Q: What does RPBE on r²SCAN geometries give for P substituting for Zr in amorphous Zr41Si11N48 (site-averaged) (remark: not checked against measurements; a learned potential made the glass)?
A: The substitution energy (against bulk P and bulk Zr) is 3.39 eV.

Task: estimate the HSE06-D3(BJ)//r²SCAN+rVV10 result for the etch step (*CH2)SiF3 + HF(g) + H2O(g) → *CH3 + H2O(g) + SiF4(g) (HF breaking the last Si-C back bond, with H2O as the proton's relay) on α-cristobalite SiO2(101) with 4.9 single silanols per nm² (1.63 nm² cell) (remark: r2SCAN+rVV10 missed its lab check on barriers).
Answer: activation barrier (from the adsorbed state) 1.94 eV, transition-state energy (relative to the separated reactants) 0.54 eV and reverse barrier (from the adsorbed products) 2.15 eV

Q: What does r²SCAN-D4//ωB97X-D3(BJ) give for the gas-phase dissociative electron attachment e⁻ + Co(MeCp)(chd) → Co(MeCp)⁻ + chd (chd: 1,3-cyclohexadiene) (remark: not checked against measurements)?
A: The thermochemical threshold energy at 0 K is 2.36 eV.

Task: estimate the rev-vdW-DF2 result for the reaction Al(N(CH3)2)2(hfac)* → Al(N(CH3)2)2* + hfac* on Al/Cu-terminated η2-CuAl(001) (axes b < c < a) (hfac: hexafluoroacetylacetonate) (remark: this method missed its lab check; the barrier may be too low, as DFT didn't follow the whole path).
Answer: activation barrier from the adsorbed reactant 0.82 eV and energy of the transition state relative to the gas-phase reactant -2.96 eV

Task: estimate the r²SCAN+rVV10 result for the reaction Si-O + H2 → Si-H + H-O of one molecule with one Si-O bond in amorphous MgSiO3 (at one 1.56 Å bond picked for a low transition state, with the attacked Si bonded to 4 O, and the leaving O to 1 Si and 1 Mg at an angle of 144° to the bond, at the transition state) (remark: a learned potential made the glass; the attacked bond doesn't fully break).
Answer: Bader charge of the attacked Si 3.20 e, Bader charge of the leaving O -1.52 e, Bader charge of the molecule's attacking H -0.60 e and Bader charge of the transferred H 0.58 e

Q: What does DD-PBE0 on HSE06 geometries give for the B-vacancy pair (BGa–VGa) in zinc blende gallium arsenide (charge 0, spin 3/2, about Cs symmetry, nucleus: As with 4 Ga at 2.45 to 2.47 Å, 7.27 Å from the atom with the most spin, mean of 2 alike) (remark: the ground state is unsure; the isotropic part lacks core polarization)?
A: The isotropic ⁷⁵As hyperfine coupling a is 10.3 MHz and the axial ⁷⁵As hyperfine coupling b (A∥ = a + 2b) is 5.36 MHz.

Task: estimate the r²SCAN ΔSCF on r²SCAN+rVV10 geometries result for an N atom (in C6H18N3Sn; bonded to 2 C and Sn; one of 3 alike) of the adsorbed product of the step O-H* + Sn(NMe2)4 → O-Sn(NMe2)3* + HNMe2 on Ge(100)-(2×1), with one OH and one H on each dimer, and every OH on the same side of the row (coverage 0.78 per nm²) (remark: not checked against measurements; the product may have lower forms).
Answer: core-level N 1s binding-energy shift (relative to N bonded to 2 C and Sn in gaseous Sn(NMe2)4) -0.32 eV, initial-state part of the N 1s shift (relative to N bonded to 2 C and Sn in gaseous Sn(NMe2)4) 0.80 eV and final-state (screening) part of the N 1s shift (relative to N bonded to 2 C and Sn in gaseous Sn(NMe2)4) -1.12 eV

Q: What does LAK on r²SCAN geometries give for a Zn atom (bonded to 4 O at 1.96 to 2.07 Å) in amorphous In-Zn mixed oxide with a molar In-to-Zn ratio of 1:5 (defect-free, melt-quenched sample 3) (remark: such values missed their lab check; a learned potential made the glass)?
A: The quadrupole coupling C_Q of ⁶⁷Zn is 27.6 MHz.

Q: What does rev-vdW-DF2 give for scission of surface-bound CH3NCH2 into surface-bound CH3N and CH2 on the Co/Si termination of CoSi2(110) (remark: this method missed its lab check)?
A: The activation barrier from the adsorbed reactant is 0.83 eV and the energy of the transition state relative to the gas-phase reactant is -1.06 eV.

Task: estimate the r2SCAN result for an O atom (neighbours Ga at 1.81 Å (which has 4 O), Ga at 1.85 Å (4 O), In at 2.18 Å (5 O); 3.27 Å from the defect) at an O vacancy holding one H (charge +1; as H on metal; the missing O was bonded to 1 In and 2 Ga; nearest metals Ga at 1.6 Å, In at 2.3 Å, Ga at 2.7 Å, Ga at 2.9 Å and Ga at 3.2 Å) in amorphous In-Ga mixed oxide with a molar In-to-Ga ratio of 1:5 (remark: not checked against measurements; a learned potential made the glass; includes a lasting rearrangement of the glass; without the cell's charged background, about 0.2 eV higher per unit of positive charge; with the core hole its sign may differ).
Answer: initial-state O 1s binding-energy shift (relative to its element's mean in the defect-free film) -0.29 eV and initial-state O 1s binding-energy shift (relative to the same atom without the defect) 1.20 eV

Q: What does rev-vdW-DF2 give for an ordered monolayer of C6H6O (R-OH → RO* + H*, R = phenyl, H* on a surface anion) on bare tetragonal SrTiO3(001), TiO2-ended (2.2 molecules per nm², 2 per cell) (remark: not checked against measurements)?
A: The reaction energy per molecule (from the uncoated surface and the gas, negative if favourable) is -1.86 eV and the reaction energy per area (from the uncoated surface and the gas, negative if favourable) is -4.1 eV/nm².

Q: What does HSE06 on r²SCAN geometries give for an In atom (bonded to 6 O; 3.74 Å from the defect) at an O vacancy with one H 4.1 Å away (charge -1; as H on metal; the missing O was bonded to 1 In and 3 Zn; the metals nearest to the vacant site are In at 1.4 Å, Zn at 1.8 Å, Zn at 2.1 Å, Zn at 2.7 Å and Zn at 3.3 Å) in amorphous In-Zn mixed oxide with a molar In-to-Zn ratio of 1:3 (remark: such values missed their lab check, which had only other elements; a learned potential made the glass; it may ionize in a larger cell; metals trap two of the electrons, and in HSE06 such forms are almost never as stable as charge +1)?
A: The quadrupole coupling C_Q of ¹¹⁵In is 71 MHz.

Q: What does BEEF-vdW on rev-vdW-DF2 geometries give for an ordered monolayer of the thiol C2H6S (R-SH → RS* + H*, R = ethyl, H* on a surface anion) on pristine (10-10) surface of wurtzite ZnO (molecular coverage 3.98 nm⁻², 2 per periodic cell) (remark: this kind of calculation missed its lab check; such changes were mostly too negative)?
A: The change in work function on coating (the step in the vacuum level, with no band bending) is -0.55 eV.

Q: What does RPBE give for diffusion of the interstitial C along the coincidence interface of Al3Sc(111) with Si-terminated 3C-SiC(111) (commensurate 4:13 interface supercell, rotated 13.9°, SiC strained 4.1%/4.1%) (remark: the same calculation in r2SCAN missed its lab check; an idealized interface)?
A: The migration barrier (along [10-1]) is 1.70 eV, the migration barrier (along [-12-1]) is 1.70 eV, the migration barrier in the easiest direction minus the bulk's is -0.05 eV and the migration barrier in the easiest direction minus the bulk's, plus the segregation energy is -0.66 eV.

Q: What does PBEsol ΔSCF on r²SCAN+rVV10 geometries give for a C atom (bonded to 2 H, C and Zn; one of 2 alike) of intact adsorbed ZnEt2 on MgO(111) (hydroxylated, bridging OH: 13.1 nm⁻²) (adsorbed at a surface density of 1.09 × 10¹⁴ per cm²) (remark: its lab check passed, but had no case like this)?
A: The core-level C 1s binding energy (from the vacuum level of the adsorbate-free surface, calibrated to one measured line) is 286.91 eV.

Task: estimate the RPBE result for titanium diffusion in the Ru lattice (remark: the same calculation in r2SCAN missed its lab check).
Answer: activation energy including any defect formation 4.73 eV

Q: What does HISS give for oxygen vacancy near the SiO2/Si(110) interface (5.1 Å from interface 1 on the amorphous SiO2 side, bonded to 2 Si atoms, EF at the valence-band top of Si, relative to molecular O2) (remark: one site in one model; not checked against measurements)?
A: The formation energy (charge 0) is 5.88 eV.

Task: estimate the r²SCAN with HSE06 band edges result for a Pb-on-Hf substitution (PbHf) in ordered Hf0.5Zr0.5O2 (P2_1) (chemically ordered alloy) (remark: such peaks were too low in GaN).
Answer: emission peak if radiative (hole capture at charge -2) 2.06 eV

Task: estimate the r²SCAN+rVV10 result for the ligand transfer F* + Zn(CH3)2 → CH3* + ZnF(CH3), which hands CH3 to a top La atom (originally bonded to 9 F) on LaF3(0001) (1.33 nm² cell) (remark: not checked against measurements; the ligand ends on another atom).
Answer: reaction energy (from the separated reactants to the separated products) 1.86 eV and desorption energy of the gaseous product 0.99 eV

Q: What does rev-vdW-DF2 give for *Ni(CO)3 → *Ni(CO)2 + *CO on the Al-terminated (100) facet of NiAl?
A: The Ni-C distance in the transition state (breaking bond) is 2.12 Å, the magnitude of the transition state's imaginary frequency (rigid slab) is 88 cm-1, the net Bader charge on the adsorbate in the transition state is -1.77 e and the zero-point correction to the forward barrier is -0.01 eV.

Q: What does r²SCAN ΔSCF on r²SCAN+rVV10 geometries give for a C atom (in C4H12N2Ti; bonded to 3 H and N; one of 4 alike) of the adsorbed product of the step Ti(NMe2)3* → Ti(NMe2)2* + NMe2* (earlier: Ti(NMe2)4 dissociates at its bond to NMe2) on bare W(110) (coverage 0.88 per nm²) (remark: not checked against measurements; the product may have lower forms)?
A: The core-level C 1s binding-energy shift (relative to C bonded to 3 H and N in gaseous Ti(NMe2)4, a mean over 8 such atoms, after adding the adsorbate-free surface's work function) is -0.43 eV, the initial-state part of the C 1s shift (relative to C bonded to 3 H and N in gaseous Ti(NMe2)4, a mean over 8 such atoms, after adding the adsorbate-free surface's work function) is 1.70 eV and the final-state (screening) part of the C 1s shift (relative to C bonded to 3 H and N in gaseous Ti(NMe2)4, a mean over 8 such atoms, after adding the adsorbate-free surface's work function) is -2.13 eV.

Task: estimate the rev-vdW-DF2 result for SiH2Cl adsorbed on the Si-terminated (111) face of C54-type TiSi2 after preadsorption of 15.4 F atoms per nm² (1.36 nm² of surface per periodic cell) (remark: the surface itself rearranges; the layer rearranges into a lower form than its reference; an adsorbed state may be short-lived; the layer has a lower arrangement that the search missed; may include a further rebuilding of the surface).
Answer: net Bader charge on the adsorbate 0.55 e, work function change on adsorption -0.61 eV and highest harmonic wavenumber of the adsorbate 2218 cm-1

Q: What does r²SCAN on r²SCAN+rVV10 geometries give for a C atom (bonded to 3 H and C; 3.3 Å above the adsorbate-free surface's top heavy atom; one of 5 alike) of intact adsorbed SiH2(NHtBu)2 on bare β-Si3N4 (0001) surface (adsorbed at a surface density of 0.67 × 10¹⁴ per cm²) (remark: the surface is metastable, as it has a lower form; partly dissociated, with a bond stretched by over 18%; at best metastable, as a reacted form is lower)?
A: The Bader charge of C (ground state) is -0.01 e, the Bader charge of C (with the core hole, counting its charge) is -1.10 e, the adsorbate's gain of Bader electrons with the core hole (which overstates the charge transfer) is 0.13 and the range of the initial-state C 1s shifts over the like atoms (highest less lowest) is 0.26 eV.

Q: What does HSE06-D3(BJ)//r²SCAN+rVV10 give for the ligand transfer F* + BF2Cl → Cl* + BF3, which hands Cl to a top Li atom (originally bonded to 5 F) on (100) surface of LiF (simulation cell with a 1.18 nm² cross-section parallel to the surface) (remark: not checked against measurements)?
A: The adsorption energy before reaction (negative if bound) is -1.02 eV, the reaction energy (from the separated reactants to the adsorbed products, before desorption) is 0.18 eV and the reaction energy (from the separated reactants to the separated products, in the surface's lowest form found) is -0.51 eV.

Task: estimate the HISS result for Ga_i point defect near the interface of a-Al2O3 on a-InGa3Zn2O8 (1.3 Å into the amorphous InGa3Zn2O8 from interface 1, bonded to 4 O at charge +3, bonded to 1 Ga + 3 O at charge +1, Fermi level at the VBM of amorphous InGa3Zn2O8, against α-Ga) (remark: one site in one model; includes a wider rearrangement of the stack; the defect moves or rebonds away from this site; not converged with the cell's size; an unsure charge correction; a hybrid's energy for a metal is a doubtful reference; not checked against measurements).
Answer: formation energy (charge +3) -11.77 eV, formation energy (charge +2) -6.56 eV and formation energy (charge +1) -3.73 eV

Task: estimate the PBEsol on r²SCAN geometries result for Au migration by the interstitial mechanism in Nb2N (P-31m) (remark: not checked against measurements; a lower, disordered structure isn't counted).
Answer: migration barrier (within the (001) plane) 1.04 eV, upper bound on the migration barrier (in all three dimensions) 2.46 eV and solution energy at the highest saddle (against bulk Au) 7.69 eV

Q: What does optB88-vdW//rev-vdW-DF2 give for RhCp(CO)2 adsorbed on Rh(211) precovered with 7.9 NH per nm² (1.78 nm² of surface per periodic cell) (remark: the same calculation in rev-vdW-DF2 missed its lab check on clean surfaces; an adsorbate's ring lies on the surface, and has nearly left its metal; a bond is so stretched that an adsorbate may be little more than its pieces; it may split as it lands)?
A: The change in adsorption energy from the clean surface (positive if weaker) is 1.79 eV.

Q: What does ωB97M-V/SMD//B3LYP-D4 give for the aqueous cleavage of the Si-O bond of Si(CH=CH2)(CH3)2-OSiH3 (a cluster model of a silylated oxide or low-k film) by HF with H3O⁺ (3 further explicit waters, etchant at 1 mol/L, its parts already together, direct path with no adduct) (remark: this method missed its lab check)?
A: The electronic energy of the reactant complex relative to the separated reactants is -36.3 kJ/mol, the electronic energy of the transition state relative to the separated reactants (Si-F forms, Si-O breaks and 3 H transfers) is 17.3 kJ/mol and the electronic energy of the product complex relative to the separated reactants is -52.7 kJ/mol.

Q: What does LAK on r²SCAN geometries give for a Ga atom (bonded to 4 O; 2.91 Å from the defect) at interstitial H (charge +1; as a hydroxyl; nearest metals Ga at 2.4 Å, Zn at 2.4 Å, Ga at 2.9 Å, Zn at 3.0 Å and In at 3.3 Å) in a-InGaZnO (In:Ga:Zn = 2:1:2) (remark: such values missed their lab check; a learned potential made the glass)?
A: The quadrupole coupling C_Q of ⁷¹Ga is 14.3 MHz.

Q: What does HSE06 on r²SCAN geometries give for a Ga atom (neighbours O at 1.82, 1.88 and 1.98 Å; H at 2.13 Å; nearest metal Ga at 3.06 Å; 1.82 Å from the defect) with the most spin in its sphere at an O vacancy holding one H (charge 0; as H on metal; the missing O was bonded to 1 In and 2 Ga; nearest metals Ga at 1.8 Å, Ga at 1.9 Å, In at 2.5 Å, In at 3.3 Å and Ga at 3.4 Å) in amorphous In-Ga mixed oxide with a molar In-to-Ga ratio of 1:2 (remark: not checked against measurements; a learned potential made the glass; this method's Ga and In couplings were 30 to 70% too small in two measured radicals; the isotropic part lacks core polarization; this form is never the stable one in HSE06)?
A: The isotropic ⁶⁹Ga hyperfine coupling is 2284 MHz, the principal ⁶⁹Ga hyperfine value (smallest in size) is 2223 MHz, the principal ⁶⁹Ga hyperfine value (middle in size) is 2224 MHz and the principal ⁶⁹Ga hyperfine value (largest in size) is 2405 MHz.

Task: estimate the RPBE result for diffusion of the interstitial N along the coincidence interface of tetragonal MoSi2(110) with Si-terminated 3C-SiC(111) (matched at 4:9 surface cells, rotated by 0.1°, SiC strained by -2% and -2.3%) (remark: the same calculation in r2SCAN missed its lab check; an idealized interface).
Answer: segregation energy from the same defect in bulk MoSi2 (negative if bound) -4.20 eV

Q: What does r2SCAN give for a Zn atom (bonded to 4 O; 2.75 Å from the defect) at interstitial H (charge -1; as H on metal; nearest metals In at 1.8 Å, Zn at 2.7 Å, In at 2.9 Å, In at 3.3 Å and Ga at 3.3 Å) in a-InGaZnO (In:Ga:Zn = 10:1:1) (remark: not checked against measurements; a learned potential made the glass; the structure isn't a minimum in HSE06; usually not the lowest form at this charge; without the cell's charged background, about 0.2 eV higher per unit of positive charge; with the core hole its sign may differ)?
A: The initial-state Zn 1s binding-energy shift (relative to its element's mean in the defect-free film) is 0.01 eV and the initial-state Zn 1s binding-energy shift (relative to the same atom without the defect) is -0.03 eV.